First-principles data

CoGe2 (cobalt digermanide) (space group #64), (100)-plane biaxial strain: +3% by DFT-LDA -> V/N 14.2 Å³/atom
Ru3Ir (space group P63/mmc) by PET-OMat-S (machine-learned potential) -> heat of formation -0.05 eV/atom
Na2PdF6 (space group #164), at 5 GPa by TASK -> calculated band-gap energy 2.37 eV
Sn8SSe6Te (space group Cmmm) by DFT (r2SCAN) -> heat of formation -0.38 eV/atom
dhcp gold by hybrid DFT (HSE06) -> near-Fermi-level density of states (DOS, window half-width ≈ 0.2 eV) 0.237 states/eV per atom, mean carrier speed at the Fermi energy 14.79 10⁵ m/s
Ti3Mn2Ru (space group #123) by DFT (PBEsol) -> a-axis length 2.981 angstrom, c-axis length 8.932 angstrom, density ρ 7.417 g/cc, nearest-neighbor distance averaged over all atoms 2.570 angstrom, mean separation ⟨d⟩ between ruthenium and its 8 closest neighbors 2.619 angstrom
VRh2Ir (space group #123) by hybrid DFT (HSE06) -> calculated band-gap energy 0.00 eV
RbInO2 (space group #166), -1.5% [0001] uniaxial strain by DFT-LDA -> energy relative to the unstrained structure 1.819 meV/atom, uniaxial stress (tension positive) -2.579 GPa